At the DFT (LDA) level, rhombohedral YAlO$_3$ (yttrium monoaluminate) (R32) (remark: doubtful: it includes the strain energy of another functional's geometry) shows an E$_{form}$ of -3.48 eV atom⁻¹. As measured, YAlO3 (perovskite, Pnma) has a formation enthalpy of -1813.4 kJ/mol, or -3.7589 eV/atom (298 K).
According to DFT-r2SCAN, the (001) surface of RuNi2Si6 (Immm) (17.4 Å film) has a mean density of states in a window of roughly ±0.2 eV centred on E$_F$ of 0.291 states/eV per atom.
According to MACE-MPA-0 (machine-learned potential), a (110) slab of tetragonal Fe$_2$CoNi (P4/mmm) (4.1 Å slab) has a surface formation energy of 1.94 J/m2.
According to DFT-PBE, a two-dimensional structure of PbGe$_3$Se$_4$ has a CBM effective mass of 0.54 m₀.
At the LAK level, a two-dimensional structure of SnPt$_2$S$_2$TeSe$_3$ (remark: doubtful) shows an EA of 4.10 eV.
According to LAK, a (100) slab of stishovite (silicon(IV) oxide) (P4$_2$/mnm) (18.9 Å slab) has an EA of 3.59 eV. When SiO2 (phase not stated) is measured, the electron affinity is 0.9 eV.
According to DFT-PBEsol, a film with its surfaces parallel to the (10-10) planes of ZrN (zirconium(III) nitride) (around 11 Å in thickness) has a work function φ of 4.03 eV.
At the DFT-r2SCAN level, orthorhombic CoNiB (Ima2) shows an a of 4.177 angstrom, a b of 4.967 angstrom and a c-axis lattice parameter of 4.967 angstrom.
According to DFT-PBE, the (001) surface of FeSb2 (Pnnm) (7.8 Å film) (remark: doubtful) has a mean density of states in a window of roughly ±0.2 eV centred on E$_F$ of 0.843 states/eV per atom.
At the AM05 level, a (010) slab of orthorhombic SnSi$_2$Ge$_3$ (Imm2) (d$_{slab}$ = 18.2 Å, hydrogen termination) (remark: doubtful: it includes the strain energy of another functional's geometry) shows an excess energy per unit surface area vs. the bulk and free H$_2$ molecules of 0.177 J/m2.
According to DFT-PBEsol, Cu incorporated on the Li sublattice in hexagonal LiHg$_3$ (P6$_3$/mmc) (+1.2% biaxial strain in the (0001) plane, 1/6 doping) has a ΔE$_{sub}$ of 1.66 eV.
According to RPBE, a neutral vacant Sb site in tetragonal double perovskite Sr$_2$GaSbO$_6$ (40-atom supercell, referenced to the pure elements) (remark: doubtful: it includes the strain energy of another functional's geometry) has a defect formation enthalpy ΔH$_f$ of 10.80 eV.
At the DFT-r2SCAN level, the (110) surface of AgCu2Al3 (P2/m) (7.1 Å film) shows a surface formation energy of 0.78 J/m2.
According to PBE+D3(BJ), the (010) surface of Al4P2AsSb (Cm) (6.1 Å film) (remark: doubtful: it includes the strain energy of another functional's geometry) has a surface formation energy of 0.99 J/m2.
According to DFT-PBEsol, calcite-type indium(III) borate has an a of 4.847 angstrom, a c-axis lattice parameter of 15.44 angstrom, a density ρ of 5.508 g/cc, an average nearest-neighbor distance ⟨d$_{NN}$⟩ of 1.539 angstrom and a mean bond length at the In site for 6-fold coordination of 2.167 angstrom. In experiments on it, a = 4.823, c = 15.456 Å (calcite type).
According to DFT-PBE, WMoGe2Si2 (Cmmm) has an E$_{form}$ of -0.19 eV atom⁻¹.